Within r2SCAN+rVV10, Cr2SeSBr2 (Pmm2) is found to have an electron effective mass of 0.59 electron masses.

Within r2SCAN+rVV10, Ta$_{2}$Mo$_{2}$O$_{11}$ (R-3m, #166) is found to have an electron effective mass of 0.87 electron masses.

Within r2SCAN+rVV10, AgGaSnSe$_{4}$ (I-4, #82) is found to have an electron effective mass of 0.18 electron masses.

Rb$_{2}$KTl$_{3}$F$_{6}$ (C2/m, #12) was studied in DFT-r2SCAN, where its electron effective mass equals 0.68 electron masses.

NaBS2O8 (P2/c) was studied in DFT-r2SCAN, where its electron effective mass equals 0.60 electron masses.

Within r2SCAN+rVV10, Tl$_{3}$TbAc$_{2}$Te$_{6}$ (C2/m, #12) is found to have an electron effective mass of 0.65 electron masses.

CaO$_{2}$ (C2/c, #15) was studied in DFT-r2SCAN, where its electron effective mass equals 1.60 electron masses.

Li$_{2}$Nb(PO$_{4}$)$_{2}$ (Pnnm, #58) was studied in DFT-r2SCAN, where its electron effective mass equals 3.90 electron masses.